Simulation summary

DFT-HSE06 gives a complex of substitutional magnesium on the hafnium site and substitutional magnesium on the hafnium site in monoclinic hafnium(IV) oxide [P2_1/c] (remark: the host may rearrange around Mg_Hf–Mg_Hf(+1); a lower state of Mg_Hf–Mg_Hf(+1) may be missing) a net spin moment (charge +1) of 1 μB.